Relaxed structures from a DFT study of N on O's site near the interface of SiO2 on Si3N4

They can include metastable forms and reference structures, such as a clean host or a free molecule. Learned potentials proposed many of the starting structures, and made any amorphous part.

A periodic cell (H11N82O74Si97, charge +1), relaxed in r2SCAN:
264
Lattice="11.3 0 0 0 11.3 0 0.0291 0.0511 25.4063" pbc="T T T"
O 8.402 8.992 0.002
Si 0.961 8.085 0.088
O 6.243 10.188 0.124
Si 6.878 8.703 0.264
Si 3.195 9.788 0.318
O 8.95 5.961 0.36
N 1.795 6.666 0.392
N 10.654 7.936 0.437
O 10.488 10.672 0.364
Si 9.559 2.196 0.638
O 4.819 5.862 0.551
O 11.067 2.78 0.801
N 4.165 8.427 0.831
N 1.621 9.41 0.875
Si 1.095 1.826 1.047
Si 3.235 3.855 1.048
Si 6.01 4.813 0.96
N 3.743 11.196 1.078
N 8.286 3.123 1.242
Si 5.472 10.973 1.271
Si 9.958 6.643 1.411
N 6.195 1.122 1.533
O 2.473 2.503 1.548
N 4.906 3.535 1.458
N 6.577 8.001 1.816
N 9.155 0.868 1.859
N 11.179 5.532 1.941
Si 1.496 6.165 1.957
Si 10.522 11.148 1.965
Si 7.687 1.661 2.057
N 2.671 4.965 2.224
N 0.604 0.85 2.312
N 6.986 5.316 2.329
Si 5.009 8.493 2.4
Si 5.383 2.255 2.581
Si 1.257 9.253 2.609
Si 7.963 3.954 2.726
N 5.188 10.134 2.801
Si 7.327 6.928 2.928
N 9.09 7.103 2.881
N 10.912 9.76 2.875
Si 3.72 11.078 2.878
H 10.22 9.028 2.998
N 1.44 7.583 3.052
N 6.928 2.667 3.32
Si 10.941 4.626 3.405
H 3.533 7.025 3.478
N 2.361 10.22 3.513
N 4.229 1.342 3.56
N 0.853 3.447 3.688
N 9.43 3.88 3.667
N 4.368 7.549 3.685
Si 2.377 4.255 3.763
Si 0.661 1.728 3.87
H 9.656 1.863 4.094
N 10.414 1.329 4.486
Si 9.613 6.719 4.526
N 2.395 5.688 4.647
N 11.124 6.007 4.593
N 6.781 7.383 4.556
Si 1.306 6.93 4.706
N 1.926 1.173 4.921
N 3.413 3.553 4.931
Si 3.498 1.895 5.083
N 8.387 5.556 5.083
Si 1.866 10.746 5.113
H 7.302 2.505 5.195
Si 5.203 7.229 5.157
Si 8.979 4.015 5.408
N 0.297 10.425 5.662
Si 10.242 0.318 5.794
N 9.228 7.777 5.835
N 8.002 2.711 5.914
Si 3.266 5.006 5.908
Si 7.743 6.847 5.907
N 4.824 5.683 5.998
N 1.829 7.698 6.188
N 3.049 10.152 6.227
H 10.843 4.944 6.312
N 8.888 10.677 6.27
H 5.531 10.691 6.371
N 5.041 8.293 6.549
N 10.145 4.266 6.595
N 4.159 1.55 6.65
Si 3.328 8.532 6.791
Si 9.266 9.079 6.895
Si 4.269 11.144 6.946
N 10.706 0.849 7.323
N 2.24 5.166 7.324
Si 5.751 5.274 7.415
N 6.966 6.556 7.382
Si 0.331 10.64 7.377
Si 7.44 2.487 7.527
N 6.036 3.55 7.625
Si 1.799 6.79 7.723
N 7.674 9.158 7.749
Si 7.958 10.897 7.753
N 6.773 0.869 7.902
Si 6.302 8.14 7.857
N 10.739 9.28 7.94
N 1.611 0.207 8.138
Si 4.653 2.556 8.071
N 0.564 3.157 8.237
Si 10.228 3.788 8.204
N 3.139 7.684 8.307
Si 0.513 1.496 8.411
N 8.901 2.709 8.476
Si 1.936 4.063 8.602
N 4.202 10.851 8.673
N 4.865 5.545 8.835
N 3.241 3.085 8.862
N 0.559 6.949 8.925
Si 5.646 0.375 9.23
N 8.857 11.175 9.19
Si 0.223 8.604 9.294
Si 4.268 7.019 9.44
Si 2.581 10.966 9.425
N 5.59 8.151 9.465
Si 9.384 1.476 9.588
N 10.201 4.85 9.551
H 5.243 4.984 9.591
N 5.082 1.868 9.692
N 1.683 9.543 9.86
N 11.072 1.284 9.975
N 1.693 4.83 10.139
H 9.332 4.865 10.066
Si 0.223 5.73 10.185
N 6.448 10.656 10.298
Si 3.551 2.3 10.406
N 2.402 0.992 10.66
Si 8.035 11.189 10.684
Si 5.853 9.143 10.85
N 10.888 8.688 10.883
N 8.425 1.592 10.989
N 3.841 6.496 11.032
H 8.779 7.051 11.022
Si 2.906 5.019 11.341
Si 0.638 0.868 11.379
Si 1.16 9.213 11.462
N 3.66 3.477 11.702
N 11.146 6.245 11.82
Si 9.956 7.539 11.752
O 7.038 8.745 11.925
N 4.458 9.178 11.924
N 8.701 10.763 12.233
Si 3.75 7.64 12.321
N 0.941 10.678 12.277
N 2.017 8.009 12.4
Si 9.076 1.179 12.5
N 10.779 1.604 12.613
O 2.205 5.402 12.769
O 5.607 4.741 12.923
Si 1.129 6.605 12.926
Si 7.443 9.933 13.009
N 6.093 11.059 13.049
Si 4.53 3.536 13.245
N 9.613 8.163 13.308
Si 4.612 10.246 13.333
H 10.177 8.987 13.497
O 3.259 11.122 13.538
O 5.41 2.239 13.588
O 8.046 1.64 13.693
N 4.654 7.055 13.755
Si 1.695 10.741 13.804
Si 6.009 5.962 13.909
O 7.461 6.748 13.895
Si 6.511 1.146 13.97
Si 0.118 1.886 14.153
O 1.207 3.071 14.213
O 0.824 6.864 14.514
Si 8.43 7.93 14.521
O 0.915 0.558 14.636
O 3.613 3.742 14.616
O 1.506 9.417 14.684
N 7.589 9.433 14.66
N 4.861 9.55 14.922
O 10.281 2.179 15.247
O 6.188 5.161 15.322
Si 4.522 7.919 15.251
Si 2.276 3.268 15.431
O 6.404 0.531 15.487
Si 1.526 8.003 15.451
Si 6.312 10.187 15.645
O 3.049 7.622 15.832
O 9.168 7.718 15.945
O 2.478 1.841 16.244
O 5.638 7.402 16.343
O 1.566 4.325 16.498
Si 6.341 5.97 16.71
Si 10.305 1.954 16.841
O 10.544 5.748 16.902
O 0.823 8.215 16.887
O 8.833 1.468 17.23
Si 9.328 6.758 17.233
O 0.153 0.918 17.283
O 7.842 6.087 17.323
O 6.24 9.961 17.266
Si 1.76 0.861 17.377
Si 0.263 4.622 17.461
O 2.035 10.531 17.504
O 10.64 3.316 17.619
O 5.492 5.134 17.766
Si 1.276 9.207 18.098
O 4.737 2.792 18.41
O 7.341 3.252 18.526
Si 8.037 1.792 18.584
Si 5.91 10.77 18.635
O 4.446 0.145 18.739
O 2.326 1.546 18.741
Si 5.871 3.907 18.728
O 9.675 7.498 18.654
O 6.906 0.704 18.79
O 11.182 9.656 18.802
O 0.686 5.046 18.963
Si 3.892 1.619 19.139
O 2.165 8.307 19.167
Si 10.019 8.809 19.548
O 9.087 1.602 19.798
O 8.635 9.603 19.787
O 6.102 9.859 19.976
O 5.886 4.601 20.187
O 3.928 6.472 20.223
Si 2.607 7.394 20.439
Si 0.855 4.903 20.56
O 4.001 2.027 20.699
O 1.942 3.739 20.825
Si 7.45 9.869 20.878
O 1.444 6.379 21.012
Si 4.951 5.539 21.106
O 10.611 8.643 21.079
Si 9.106 0.986 21.287
O 10.794 4.519 21.4
O 10.364 11.293 21.545
Si 3.24 3.144 21.584
O 7.794 11.331 21.556
O 2.974 8.422 21.672
O 4.15 4.431 21.989
O 5.844 6.521 22.016
O 7.343 8.72 22.023
Si 10.859 9.877 22.119
O 9.3 2.309 22.201
O 1.139 10.123 22.412
Si 10.258 3.552 22.623
O 2.797 2.273 22.864
Si 6.878 7.412 22.875
Si 2.293 9.151 22.908
O 0.286 2.962 23.311
O 8.157 6.487 23.259
O 10.195 9.452 23.531
O 9.393 4.328 23.762
O 2.185 4.908 23.796
O 1.422 7.899 23.778
O 3.773 6.978 23.879
Si 1.693 2.584 23.971
O 3.199 9.807 24.066
Si 2.323 6.438 24.252
Si 8.341 5.364 24.426
N 6.213 7.826 24.413
H 9.376 1.729 24.696
N 2.339 3.931 24.921
O 6.897 4.789 24.947
O 1.48 1.321 24.964
Si 4.773 7.305 25.126
Si 9.936 9.374 25.116

A periodic cell (H11N82O74Si97, charge +1), relaxed in r2SCAN:
264
Lattice="11.3 0 0 0 11.3 0 0.0291 0.0511 25.4063" pbc="T T T"
O 6.271 10.13 0.119
Si 6.86 8.618 0.205
N 1.773 6.547 0.285
Si 3.19 9.729 0.289
O 8.906 5.947 0.401
N 10.676 7.898 0.404
O 10.465 10.599 0.354
Si 9.64 2.183 0.657
O 4.869 5.87 0.709
N 4.165 8.363 0.805
O 11.123 2.8 0.901
N 1.644 9.31 0.872
Si 6.019 4.777 1.003
Si 1.163 1.837 1.1
Si 3.283 3.782 1.125
N 3.76 11.131 1.097
N 8.315 3.064 1.228
Si 5.489 10.903 1.258
Si 9.989 6.632 1.371
N 4.949 3.48 1.543
N 6.224 1.044 1.556
O 2.507 2.474 1.753
N 6.612 7.956 1.807
N 9.218 0.841 1.892
N 11.183 5.513 1.942
Si 1.516 6.135 1.873
Si 10.564 11.076 1.923
Si 7.726 1.594 2.031
N 2.682 4.944 2.243
N 0.618 0.811 2.318
Si 5.012 8.403 2.343
N 7.019 5.255 2.374
Si 5.432 2.18 2.615
Si 1.287 9.187 2.562
Si 7.991 3.886 2.697
N 5.193 10.043 2.787
Si 7.369 6.88 2.888
N 9.116 7.061 2.906
H 10.256 8.971 2.923
N 10.944 9.716 2.883
Si 3.741 11.011 2.882
N 1.474 7.532 3.03
N 6.992 2.587 3.326
Si 10.957 4.625 3.39
H 3.626 6.864 3.433
N 2.373 10.167 3.515
N 4.286 1.256 3.605
N 0.845 3.441 3.733
N 9.434 3.893 3.661
N 4.41 7.458 3.666
Si 2.38 4.229 3.758
H 9.663 1.524 3.857
Si 0.667 1.714 3.86
N 10.414 1.37 4.515
Si 9.662 6.726 4.535
N 11.157 5.994 4.614
N 6.832 7.238 4.579
N 2.421 5.654 4.669
Si 1.347 6.907 4.663
N 1.93 1.148 4.92
N 3.421 3.512 4.934
Si 3.512 1.853 5.073
Si 5.221 7.136 5.137
Si 1.87 10.717 5.083
H 7.324 2.44 5.172
N 8.512 5.521 5.252
Si 9.021 3.902 5.366
N 0.307 10.401 5.667
Si 10.259 0.304 5.778
N 9.241 7.787 5.844
N 7.996 2.671 5.917
Si 3.275 4.955 5.91
N 4.838 5.636 6.023
Si 7.79 6.83 5.966
H 10.918 4.846 6.239
N 1.849 7.684 6.168
N 3.058 10.141 6.226
N 8.897 10.68 6.275
H 5.532 10.638 6.425
N 5.053 8.23 6.529
N 10.21 4.187 6.559
N 4.168 1.527 6.662
Si 3.33 8.52 6.756
Si 9.284 9.089 6.901
Si 4.263 11.128 6.965
N 10.726 0.853 7.301
N 2.248 5.156 7.33
Si 5.762 5.254 7.445
N 6.978 6.542 7.42
Si 0.353 10.637 7.368
Si 7.431 2.475 7.525
N 6.035 3.534 7.642
Si 1.806 6.787 7.701
N 7.683 9.154 7.751
Si 7.962 10.894 7.755
N 6.777 0.861 7.914
Si 6.32 8.128 7.877
N 10.746 9.292 7.948
N 1.619 0.208 8.146
Si 4.644 2.538 8.076
N 0.544 3.17 8.248
Si 10.212 3.801 8.214
N 3.156 7.684 8.291
Si 0.514 1.489 8.403
N 8.897 2.72 8.472
Si 1.941 4.073 8.615
N 4.201 10.841 8.691
N 3.228 3.072 8.864
N 4.864 5.539 8.851
N 0.575 6.955 8.913
Si 5.643 0.37 9.242
N 8.867 11.182 9.189
Si 0.232 8.606 9.295
Si 4.273 7.018 9.45
Si 2.585 10.969 9.438
N 10.183 4.894 9.525
N 5.594 8.15 9.47
Si 9.382 1.486 9.589
H 5.22 4.973 9.615
N 5.073 1.862 9.699
N 1.693 9.536 9.857
N 11.077 1.299 9.964
H 9.317 4.912 10.047
N 1.678 4.827 10.144
Si 0.222 5.751 10.184
N 6.46 10.649 10.29
Si 3.547 2.3 10.421
N 2.394 0.996 10.666
Si 8.039 11.193 10.691
N 10.892 8.69 10.879
Si 5.856 9.146 10.863
N 8.424 1.6 10.98
N 3.827 6.5 11.032
H 8.774 7.068 11.021
Si 0.631 0.873 11.39
Si 2.895 5.021 11.351
Si 1.163 9.211 11.468
N 3.646 3.483 11.703
N 11.14 6.258 11.815
Si 9.946 7.554 11.763
O 7.045 8.758 11.929
N 4.456 9.182 11.918
N 8.698 10.777 12.238
Si 3.751 7.645 12.33
N 0.94 10.68 12.269
N 2.015 8.007 12.389
Si 9.067 1.196 12.503
N 10.777 1.612 12.6
O 2.188 5.404 12.77
O 5.579 4.75 12.932
Si 1.121 6.614 12.938
Si 7.437 9.949 13.022
N 6.087 11.075 13.03
Si 4.503 3.548 13.268
N 9.602 8.174 13.314
Si 4.615 10.255 13.336
H 10.193 8.971 13.532
O 3.261 11.131 13.511
O 5.376 2.244 13.592
O 8.013 1.674 13.661
N 4.649 7.069 13.752
Si 1.704 10.747 13.803
Si 6.003 5.971 13.918
O 7.45 6.765 13.882
Si 6.49 1.16 13.965
Si 0.091 1.88 14.164
O 1.125 3.109 14.261
O 0.817 6.885 14.515
Si 8.413 7.943 14.534
O 0.932 0.573 14.616
O 3.56 3.758 14.607
O 1.517 9.415 14.662
N 7.574 9.451 14.665
N 4.857 9.566 14.921
O 10.192 2.053 15.207
O 6.192 5.173 15.324
Si 4.521 7.934 15.255
O 6.394 0.546 15.476
Si 2.227 3.305 15.459
Si 1.525 8.018 15.469
Si 6.3 10.207 15.675
O 3.05 7.623 15.823
O 9.146 7.751 15.952
O 2.446 1.877 16.247
O 5.654 7.424 16.322
O 1.543 4.369 16.515
Si 6.341 5.985 16.719
Si 10.235 1.948 16.82
O 10.552 5.822 16.893
O 0.83 8.253 16.893
O 0.124 0.977 17.291
O 8.786 1.459 17.27
O 7.839 6.111 17.327
Si 9.323 6.799 17.254
O 6.214 10.001 17.289
Si 1.729 0.905 17.391
O 10.528 3.375 17.459
Si 0.211 4.645 17.463
O 2.007 10.583 17.459
O 5.456 5.165 17.748
Si 1.27 9.266 18.105
O 4.691 2.806 18.372
O 7.284 3.292 18.503
Si 7.992 1.842 18.618
Si 5.808 3.93 18.718
O 9.661 7.544 18.662
Si 5.886 10.801 18.681
O 4.416 0.166 18.768
O 6.868 0.745 18.824
O 2.297 1.571 18.753
O 11.154 9.704 18.765
O 0.561 4.949 18.984
Si 3.864 1.648 19.153
O 2.204 8.438 19.164
Si 10.023 8.855 19.564
O 8.621 9.618 19.814
O 9.019 1.718 19.851
O 6.101 9.891 20.012
O 5.785 4.616 20.172
O 3.865 6.522 20.225
Si 2.557 7.474 20.447
Si 0.818 4.948 20.595
O 3.994 2.091 20.696
O 1.96 3.81 20.76
O 1.308 6.497 20.782
Si 7.454 9.898 20.919
Si 4.881 5.587 21.098
O 10.656 8.704 21.066
Si 9.113 1.035 21.314
O 10.761 4.473 21.395
O 10.37 11.334 21.447
O 7.804 0.063 21.586
Si 3.216 3.214 21.569
O 2.923 8.438 21.716
O 4.113 4.493 22.024
O 5.837 6.553 21.952
O 7.327 8.745 22.063
Si 10.913 9.961 22.087
O 9.372 2.298 22.29
O 1.188 10.29 22.311
Si 10.306 3.582 22.687
O 2.779 2.364 22.855
Si 6.838 7.41 22.864
Si 2.225 9.22 22.93
O 1.393 5.403 23.12
O 8.108 6.48 23.284
O 0.311 3.046 23.472
O 10.154 9.568 23.47
O 9.374 4.328 23.804
O 1.237 8.247 23.776
Si 1.804 2.801 24.036
O 3.677 6.588 23.957
O 3.248 9.828 24.055
Si 2.359 5.651 24.334
Si 8.318 5.359 24.441
N 6.108 7.762 24.389
H 9.511 1.689 24.723
O 1.622 1.486 25.011
N 2.651 4.047 24.97
O 6.886 4.756 24.989
Si 9.937 9.306 25.04
Si 4.666 7.171 25.089
O 8.418 8.922 25.299
Si 1.034 8.043 25.353

A periodic cell (H11N82O74Si97, net moment 1 μB), relaxed in r2SCAN:
264
Lattice="11.3 0 0 0 11.3 0 0.0291 0.0511 25.4063" pbc="T T T"
O 6.277 10.127 0.13
Si 6.859 8.613 0.214
N 1.76 6.527 0.255
Si 3.194 9.729 0.298
O 8.902 5.952 0.409
N 10.677 7.896 0.404
O 10.462 10.597 0.357
Si 9.649 2.179 0.663
O 4.875 5.872 0.72
N 4.168 8.36 0.813
O 11.126 2.801 0.914
N 1.643 9.304 0.865
Si 6.017 4.774 1.012
Si 1.176 1.841 1.1
Si 3.29 3.773 1.136
N 3.761 11.13 1.102
N 8.318 3.054 1.226
Si 5.486 10.892 1.271
Si 9.995 6.631 1.373
N 6.227 1.035 1.561
N 4.957 3.476 1.557
O 2.508 2.476 1.783
N 6.619 7.95 1.813
N 9.224 0.836 1.903
N 11.186 5.511 1.94
Si 1.524 6.128 1.853
Si 10.573 11.074 1.925
Si 7.728 1.584 2.032
N 2.688 4.946 2.244
N 0.621 0.812 2.318
N 7.027 5.248 2.377
Si 5.018 8.405 2.351
Si 5.436 2.171 2.622
Si 1.294 9.182 2.557
Si 7.993 3.878 2.691
N 5.206 10.037 2.804
Si 7.373 6.875 2.892
N 9.123 7.056 2.914
H 10.261 8.969 2.912
N 10.949 9.713 2.884
Si 3.75 10.996 2.885
N 1.481 7.526 3.017
N 7.001 2.579 3.329
Si 10.964 4.631 3.39
H 3.669 6.827 3.437
N 2.373 10.161 3.517
N 4.293 1.248 3.612
N 0.845 3.446 3.742
N 9.435 3.901 3.657
N 4.427 7.453 3.674
H 9.678 1.475 3.83
Si 2.385 4.231 3.758
Si 0.672 1.716 3.859
N 10.413 1.382 4.519
Si 9.681 6.743 4.538
N 11.169 6.001 4.614
N 6.856 7.205 4.583
N 2.433 5.655 4.667
Si 1.367 6.912 4.655
N 1.932 1.148 4.919
N 3.425 3.513 4.932
Si 3.513 1.854 5.073
Si 5.239 7.143 5.15
Si 1.874 10.715 5.084
H 7.329 2.419 5.172
N 8.542 5.513 5.286
Si 9.027 3.875 5.354
N 0.309 10.407 5.671
Si 10.264 0.31 5.782
N 7.995 2.662 5.918
Si 3.286 4.96 5.91
N 9.256 7.787 5.856
N 4.848 5.635 6.026
Si 7.802 6.835 5.981
H 10.914 4.861 6.222
N 1.864 7.691 6.157
N 3.061 10.146 6.23
N 8.9 10.684 6.273
H 5.535 10.667 6.423
N 5.078 8.256 6.515
N 10.193 4.22 6.556
N 4.163 1.539 6.667
Si 3.356 8.519 6.751
Si 9.292 9.098 6.907
Si 4.263 11.137 6.965
N 10.725 0.86 7.306
N 2.254 5.163 7.328
Si 5.764 5.26 7.447
N 6.984 6.547 7.428
Si 0.357 10.649 7.372
Si 7.431 2.478 7.531
N 6.041 3.539 7.648
Si 1.821 6.798 7.695
N 7.689 9.159 7.753
Si 7.965 10.9 7.756
N 6.778 0.868 7.916
Si 6.313 8.141 7.86
N 10.754 9.3 7.95
N 1.623 0.225 8.147
Si 4.643 2.547 8.076
N 0.547 3.183 8.224
Si 10.219 3.809 8.217
N 3.165 7.688 8.284
Si 0.517 1.506 8.401
N 8.903 2.728 8.469
Si 1.939 4.08 8.606
N 4.202 10.852 8.694
N 3.227 3.081 8.867
N 4.872 5.542 8.859
N 0.585 6.965 8.912
Si 5.644 0.38 9.241
N 8.87 11.187 9.188
Si 0.242 8.616 9.294
Si 4.272 7.027 9.438
Si 2.585 10.978 9.438
N 10.187 4.907 9.523
N 5.596 8.159 9.464
Si 9.391 1.488 9.582
H 5.242 4.99 9.626
N 5.074 1.872 9.703
N 1.693 9.552 9.863
N 11.081 1.316 9.966
H 9.322 4.922 10.045
N 1.678 4.831 10.142
Si 0.228 5.763 10.177
N 6.461 10.661 10.292
Si 3.545 2.309 10.42
N 2.398 1.003 10.671
Si 8.043 11.203 10.684
N 10.89 8.7 10.876
Si 5.858 9.154 10.852
N 8.43 1.609 10.975
N 3.827 6.511 11.027
H 8.775 7.073 11.021
Si 2.895 5.032 11.344
Si 0.632 0.887 11.385
Si 1.159 9.228 11.465
N 3.641 3.491 11.707
N 11.143 6.265 11.813
Si 9.951 7.562 11.756
O 7.045 8.769 11.927
N 4.46 9.19 11.915
N 8.698 10.791 12.238
Si 3.747 7.656 12.321
N 0.931 10.693 12.273
N 2.014 8.023 12.393
Si 9.067 1.21 12.499
N 10.777 1.627 12.603
O 2.191 5.418 12.767
O 5.574 4.756 12.935
Si 1.123 6.627 12.933
Si 7.437 9.961 13.017
N 6.084 11.086 13.031
Si 4.491 3.558 13.271
N 9.604 8.182 13.309
Si 4.615 10.261 13.33
H 10.191 8.984 13.522
O 3.26 11.134 13.51
O 5.365 2.255 13.604
O 8.006 1.69 13.654
N 4.649 7.078 13.748
Si 1.7 10.759 13.798
Si 6.002 5.981 13.912
O 7.45 6.775 13.874
Si 6.486 1.172 13.962
Si 0.089 1.894 14.166
O 1.103 3.138 14.289
O 0.817 6.895 14.513
Si 8.414 7.952 14.526
O 0.95 0.599 14.614
O 3.548 3.772 14.613
O 1.504 9.433 14.667
N 7.575 9.461 14.662
N 4.859 9.574 14.918
O 10.184 2.04 15.207
Si 4.52 7.943 15.249
O 6.202 5.184 15.318
O 6.397 0.555 15.475
Si 2.217 3.328 15.478
Si 1.521 8.031 15.466
Si 6.299 10.216 15.67
O 3.047 7.638 15.816
O 9.142 7.751 15.948
O 2.445 1.897 16.259
O 5.649 7.429 16.321
O 1.544 4.385 16.549
Si 6.34 5.992 16.715
Si 10.232 1.956 16.82
O 10.554 5.835 16.913
O 0.833 8.264 16.895
O 0.124 0.991 17.299
O 8.784 1.462 17.27
O 7.834 6.123 17.332
Si 9.321 6.81 17.259
O 6.208 10.01 17.285
Si 1.73 0.919 17.398
O 10.517 3.388 17.446
Si 0.205 4.655 17.5
O 2.007 10.597 17.455
O 5.451 5.159 17.73
Si 1.278 9.277 18.106
O 4.69 2.81 18.384
O 7.283 3.295 18.501
Si 7.991 1.843 18.618
Si 5.807 3.937 18.717
O 9.651 7.567 18.662
Si 5.882 10.805 18.682
O 4.414 0.172 18.778
O 6.864 0.749 18.82
O 2.296 1.575 18.765
O 11.16 9.714 18.767
O 0.523 4.94 19.026
Si 3.862 1.655 19.171
O 2.224 8.461 19.159
Si 10.023 8.871 19.568
O 9.018 1.71 19.847
O 8.622 9.636 19.814
O 6.101 9.89 20.008
O 5.798 4.646 20.157
O 3.86 6.529 20.234
Si 2.553 7.488 20.449
Si 0.834 4.97 20.646
O 3.996 2.096 20.711
O 2 3.843 20.72
O 1.289 6.537 20.755
Si 7.451 9.902 20.922
Si 4.886 5.598 21.1
O 10.65 8.725 21.07
Si 9.097 1.047 21.321
O 10.77 4.465 21.421
O 10.358 0.052 21.469
O 7.789 0.07 21.585
Si 3.217 3.235 21.578
O 2.925 8.458 21.712
O 5.845 6.57 21.943
O 4.154 4.486 22.026
O 7.332 8.751 22.066
Si 10.91 9.976 22.1
O 9.319 2.321 22.284
O 1.186 10.301 22.317
Si 10.296 3.571 22.705
O 2.747 2.388 22.847
Si 6.839 7.416 22.874
Si 2.222 9.225 22.935
O 1.476 5.26 23.068
O 8.107 6.481 23.289
O 0.252 2.954 23.493
O 10.149 9.573 23.475
O 9.371 4.331 23.819
O 1.228 8.246 23.766
Si 1.778 2.853 24.03
O 3.683 6.584 23.959
O 3.248 9.823 24.06
Si 2.359 5.617 24.292
N 6.106 7.763 24.394
Si 8.314 5.361 24.45
H 9.515 1.674 24.734
O 1.641 1.518 25.013
N 2.67 4.041 24.992
O 6.885 4.756 24.996
Si 9.936 9.303 25.046
Si 4.66 7.168 25.096
Si 1.038 8.035 25.345
O 8.417 8.915 25.296
